Computed values

compound & symmetry & functional & result & observed \\
\hline
Co₃FeSi₄ & No. 146 & MACE-MPA-0 (machine-learned potential) & V/N 10.7 Å3/atom & - \\
indium monosulfide (InS) & No. 140 & MACE-MPA-0 (machine-learned potential) & E_form -0.44 eV per atom & InS (Pnnm): formation enthalpy -138.1 kJ/mol (298.15 K) \\